Calculated properties

rhombohedral Fr<sub>3</sub>(B<sub>12</sub>H<sub>12</sub>)At (space group R-3m, rhombohedral) was studied in r2SCAN meta-GGA, where its electron mass (in the ab plane) equals 0.35 m_e and its electron mass (along c) equals 0.42 m_e. Within r2SCAN meta-GGA, cubic LaCuZn<sub>2</sub> (space group F-43m, cubic) is found to have a colour CIELAB (L*) of 84, a colour CIELAB (a*) of 1, a colour CIELAB (b*) of 11 and a colour CIELAB (C*) of 11. monoclinic Gd<sub>5</sub>As<sub>2</sub>O<sub>10</sub>Br (space group C2/m, monoclinic) was studied in r2SCAN meta-GGA, where its electron density of states mass equals 2.1 m_e, its effective density of conduction states at 300 K equals 7.6e+19 per cm³, its distance to the next conduction band of its spin equals 0.05 eV, its hole mass equals 7.2 m_e, its hole density of states mass equals 11 m_e and its effective density of valence states at 300 K equals 9.7e+20 per cm³. tetragonal Ca<sub>2</sub>Cu<sub>4</sub>AuAs<sub>3</sub> (space group P-4m2, tetragonal) was studied in r2SCAN meta-GGA, where its volume equals 17.7 Å³/atom. tetragonal Mg<sub>4</sub>Pd<sub>3</sub>Ga (space group P4/mmm, tetragonal) was studied in r2SCAN meta-GGA, where its plasma frequency equals 6.58 eV, its rms Fermi velocity equals 9.45 ×10⁵ m/s, its resistivity times mean free path equals 11.4 ×10⁻¹⁶ Ω m², its lowest plasma frequency equals 6.29 eV, its highest plasma frequency equals 6.72 eV and its resistivity times mean free path along best axis equals 10.6 ×10⁻¹⁶ Ω m². YScF6 (space group Fm-3m) was studied in r2SCAN meta-GGA, where its energy of formation equals -4.32 eV/atom. Within r2SCAN+rVV10, monoclinic YI<sub>2</sub>Cl (space group C2/m, monoclinic) is found to have an energy above hull of 26 meV/atom, a cohesive energy of 4.10 eV/atom, a density of 3.93 g/cm³ and a formation energy with spin-orbit coupling of -1.945 eV/atom. Within r2SCAN meta-GGA, rhombohedral La<sub>2</sub>Au<sub>15</sub>Sn<sub>2</sub> (space group R-3m, rhombohedral) is found to have a mean interband ε2 from 800 to 2500 nm of 45. Within r2SCAN meta-GGA, rhombohedral Sc<sub>2</sub>HfCo<sub>9</sub> (space group R-3m, rhombohedral) is found to have a field gradient Vzz (Sc) of 0.38 ×10²¹ V/m², a field gradient's asymmetry (Sc) of 0.00, a quadrupole coupling size (Sc) of 2.03 MHz, a highest NQR line (Sc) of 0.435 MHz, a field gradient Vzz (Hf) of 21.5 ×10²¹ V/m² and a field gradient's asymmetry (Hf) of 0.00. tetragonal Cs<sub>4</sub>InBr<sub>6</sub> (space group P4/mnc, tetragonal) was studied in r2SCAN+rVV10, where its band centre from the valence band top (filled shells, Br 4p) equals -3.03 eV. Within r2SCAN meta-GGA, monoclinic Ba<sub>2</sub>Pt<sub>6</sub>AlGe (space group C2/m, monoclinic) is found to have a mean interband ε2 from 800 to 2500 nm of 26. monoclinic Y<sub>6</sub>NiSe<sub>3</sub>S<sub>2</sub> (space group C2/m, monoclinic) was studied in r2SCAN meta-GGA, where its plasma frequency equals 1.73 eV, its rms Fermi velocity equals 3.01 ×10⁵ m/s, its resistivity times mean free path equals 52.0 ×10⁻¹⁶ Ω m², its lowest plasma frequency equals 1.60 eV, its highest plasma frequency equals 1.94 eV and its resistivity times mean free path along best axis equals 41.1 ×10⁻¹⁶ Ω m². orthorhombic K<sub>3</sub>Cu<sub>2</sub>Cl<sub>6</sub> (space group Immm, orthorhombic) was studied in r2SCAN+U+rVV10, where its volume equals 24.7 Å³/atom. orthorhombic CaPtCd (space group Pnma, orthorhombic) was studied in r2SCAN meta-GGA, where its states at the Fermi level per eV per atom of its element (Ca 3d) equals 0.26, its states at the Fermi level per eV per atom of its element (Pt 5d) equals 0.13 and its states at the Fermi level per eV per atom of its element (Cd 4d) equals 0.007. Within r2SCAN+U, FeTiWO6 (space group P42nm) is found to have an electron density of states mass of 2.6 m_e, an effective density of conduction states at 300 K of 1.1e+20 per cm³, a distance to the next conduction band of its spin of 0.05 eV, a hole mass of 22 m_e, a hole density of states mass of 26 m_e and an effective density of valence states at 300 K of 3.3e+21 per cm³. monoclinic TlCuTiTe<sub>3</sub> (space group P2<sub>1</sub>/m, monoclinic) was studied in r2SCAN meta-GGA, where its r2SCAN gap without the coupling equals 0.14 eV. Within r2SCAN+rVV10, BaAg2SiTe2S2 (space group C2) is found to have a gap slope with pressure of -94.1 meV/GPa, a calculated gap slope with log volume of 3.27 eV, a calculated least direct gap slope with log volume of 3.27 eV and a hydrostatic bulk modulus of 34.7 GPa. Within r2SCAN+rVV10, triclinic C<sub>8</sub>H<sub>18</sub>N<sub>2</sub>O<sub>4</sub> (space group P-1, triclinic) is found to have an electron mass (at 16° from [1−11]) of 1.7 m_e, an electron mass (at 13° from [111]) of 2.9 m_e and an electron mass (at 22° from a) of 7.3 m_e. Within r2SCAN+rVV10, monoclinic AuGe<sub>2</sub>Se<sub>2</sub> (space group C2/m, monoclinic) is found to have a mean Bader basin volume (Au) of 23.1 Å³, a mean Bader basin volume (Ge) of 16.2 Å³ and a mean Bader basin volume (Se) of 29.3 Å³. fresnoite-type Cs<sub>2</sub>V<sub>3</sub>O<sub>8</sub> was studied in r2SCAN+U, where its mean Bader charge (Cs) equals 0.90 e, its mean Bader charge (V) equals 2.23 e and its mean Bader charge (O) equals -1.06 e. Within r2SCAN meta-GGA, yavapaiite-type BaHf(PO<sub>4</sub>)<sub>2</sub> is found to have a mean electron mass of 1.50 m_e. Within r2SCAN meta-GGA, orthorhombic FeSeS (space group Pmn2<sub>1</sub>, orthorhombic) is found to have a volume of 14.9 Å³/atom. Within r2SCAN meta-GGA, trigonal Ti<sub>4</sub>In<sub>2</sub>CN (space group P-3m1, trigonal) is found to have a colour CIELAB (L*) of 77, a colour CIELAB (a*) of -1, a colour CIELAB (b*) of 4 and a colour CIELAB (C*) of 4. Within r2SCAN meta-GGA, ZrTi6Mo2 (space group P-3m1) is found to have a reflectance (450 nm) of 51 %, a reflectance (550 nm) of 52 %, a reflectance (633 nm) of 57 % and a reflectance (650 nm) of 59 %. orthorhombic Ta<sub>6</sub>Cr<sub>3</sub>Fe<sub>3</sub>C<sub>2</sub> (space group Imm2, orthorhombic) was studied in r2SCAN meta-GGA, where its mean Bader charge (Ta) equals 1.09 e, its mean Bader charge (Cr) equals -0.12 e, its mean Bader charge (Fe) equals -0.66 e and its mean Bader charge (C) equals -2.11 e. Within r2SCAN meta-GGA, ScHf3Mo8 (space group R3m) is found to have a shear modulus of 69.1 GPa, a Young's modulus of 186 GPa, a Poisson ratio of 0.34, a density of 10.4 g/cm³, a hydrostatic bulk modulus of 197 GPa and a universal anisotropy index of 0.06. rhombohedral TlSr<sub>3</sub>RhO<sub>6</sub> (space group R-3c, rhombohedral) was studied in r2SCAN meta-GGA, where its distance to the next valence band equals 0.03 eV. Within r2SCAN meta-GGA, hexagonal PbTa<sub>3</sub>S<sub>6</sub> (space group P6<sub>3</sub>/mcm, hexagonal) is found to have a nearest neighbours (Ta–S) of 2.47 Å and a nearest neighbours (Pb–S) of 2.93 Å. orthorhombic V<sub>6</sub>Mo<sub>5</sub>Ge (space group Immm, orthorhombic) was studied in r2SCAN meta-GGA, where its resistivity times mean free path along worst axis equals 15.4 ×10⁻¹⁶ Ω m². tetragonal HfIrAuZn (space group I-4m2, tetragonal) was studied in r2SCAN meta-GGA, where its states at the Fermi level per eV per atom of its element (Hf 5d) equals 0.18, its states at the Fermi level per eV per atom of its element (Ir 5d) equals 0.12, its states at the Fermi level per eV per atom of its element (Au 5d) equals 0.073 and its states at the Fermi level per eV per atom of its element (Zn 3d) equals 0.003. monoclinic Ba<sub>4</sub>Pd<sub>2</sub>PtO<sub>10</sub> (space group P2<sub>1</sub>/c, monoclinic) was studied in r2SCAN meta-GGA, where its distance to the next valence band equals 0.00 eV. Within r2SCAN+rVV10, triclinic C<sub>20</sub>H<sub>24</sub>Cl<sub>4</sub>N<sub>6</sub>Zn<sub>2</sub> (space group P-1, triclinic) is found to have an electron mass (at 20° from the normal to the bc plane) of 2.8 m_e and an electron mass (at 20° from b) of 6.0 m_e.